Computed values

formula & space group & system & theory & result \\
\hline
Nb3TiRh2 & P4mm & on the lattice of Hf3TiRh2 & PBEsol & N(E) within ~0.2 eV of E$_F$ 1.227 states/eV per atom \\
Sr$_2$AgZn & Fm$\bar{3}$m, No. 225 & - & HSEsol & N(E) within ~0.2 eV of E$_F$ 0.755 states/eV per atom; Fermi-surface average of v$_F$ 5.812 10⁵ m/s \\
W$_4$Rh & I4/m, No. 87 & lattice parameters set to W$_4$Ag values & HSE06 & N(E) within ~0.2 eV of E$_F$ 0.814 states/eV per atom \\
YRuIr & Imma, No. 74 & -3% isotropic strain within the (001) plane & r2SCAN+SOC & N(E) within ~0.2 eV of E$_F$ 0.899 states/eV per atom; strain energy 22.26 meV/atom; average in-plane stress (σ$_{xx}$ + σ$_{yy}$)/2 (tensile > 0) -6.749 GPa \\
TaW & Cmmm, No. 65 & - & PBEsol & N(E) within ~0.2 eV of E$_F$ 0.728 states/eV per atom; Fermi-surface average of v$_F$ 6.661 10⁵ m/s; direction-averaged Drude plasma frequency 7.937 eV; (ρλ)_avg over directions 6.376 10⁻¹⁶ Ω m² \\
TiTa$_3$ & Immm, No. 71 & under 8 GPa pressure & PBEsol & N(E) within ~0.2 eV of E$_F$ 1.554 states/eV per atom; Fermi-surface average of v$_F$ 3.598 10⁵ m/s \\
BaGaGe & P$\bar{6}$m2, No. 187 & - & LDA (VWN) & N(E) within ~0.2 eV of E$_F$ 0.505 states/eV per atom; Fermi-surface average of v$_F$ 5.291 10⁵ m/s \\
ReWS2Se2 & Cm & - & SCAN+rVV10 & N(E) within ~0.2 eV of E$_F$ 0.392 states/eV per atom \\
TiPt3 & I4/mmm & on the lattice of TiAl3 & rMS-RPBEl & N(E) within ~0.2 eV of E$_F$ 0.642 states/eV per atom; Fermi-surface average of v$_F$ 3.460 10⁵ m/s \\
Y$_2$ZrZn & P4mm, No. 99 & lattice parameters set to Sc$_2$ZrZn values & vdW-DF3-opt2 & N(E) within ~0.2 eV of E$_F$ 1.028 states/eV per atom; Fermi-surface average of v$_F$ 2.778 10⁵ m/s \\
Mg$_2$ScSn & P4/mmm, No. 123 & under 6 GPa pressure & PBEsol & N(E) within ~0.2 eV of E$_F$ 0.355 states/eV per atom; Fermi-surface average of v$_F$ 6.531 10⁵ m/s \\
Be$_2$Pb$_2$P$_3$Sb & C2, No. 5 & lattice parameters set to Be$_2$Sn$_2$P$_3$Sb values & HSE06 & N(E) within ~0.2 eV of E$_F$ 0.013 states/eV per atom \\